YUO4 (I41/amd) was studied in hybrid DFT (HSE06) (remark: doubtful), where its density of electronic states g(E) within roughly 0.4 eV on either side of the Fermi level equals 0.002 states/eV per atom. The neutral titanium vacancy (site 1 of 2) in Ti3FePd12 (P-6m2) (48-atom cell) was studied in DFT (PBEsol), where its density of electronic states g(E) within roughly 0.4 eV on either side of the Fermi level equals 0.764 states/eV per atom, its spin polarization P close to the Fermi level equals -0.11 % and its largest single-site spin moment (m_max) equals 3.357 Bohr magnetons. A neutral niobium-on-platinum antisite defect (site 1 of 2) in Nb5Pt4Cu (P4/mmm) (40-atom cell) was studied in optB88-vdW, where its density of electronic states g(E) within roughly 0.4 eV on either side of the Fermi level equals 0.818 states/eV per atom. Within DFT (PBEsol), Ag3Cu (P4/nmm) is found to have a density of electronic states g(E) within roughly 0.4 eV on either side of the Fermi level of 0.287 states/eV per atom. The neutral strontium self-interstitial in Sr2AuAl7 (P4mm) (40-atom cell) was studied in HSE12s, where its density of electronic states g(E) within roughly 0.4 eV on either side of the Fermi level equals 0.257 states/eV per atom. A manganese-on-tin substitution in hexagonal Ti3Sn (16.7% Mn) was studied in DFT (LDA), where its density of electronic states g(E) within roughly 0.4 eV on either side of the Fermi level equals 1.301 states/eV per atom, its spin polarization P close to the Fermi level equals 2.71 %, its total magnetization of the cell equals 3.333 Bohr magnetons and its largest single-site spin moment (m_max) equals 3.526 Bohr magnetons. TiNbGaC (P-6m2) was studied in BEEF-vdW, where its density of electronic states g(E) within roughly 0.4 eV on either side of the Fermi level equals 0.350 states/eV per atom. Ta3Nb5W6 (Amm2) was studied in DFT (r2SCAN), where its density of electronic states g(E) within roughly 0.4 eV on either side of the Fermi level equals 0.804 states/eV per atom and its mixing energy relative to Ta4W3 and Nb4W3 in the I4/mmm structure equals 0.937 meV atom⁻¹.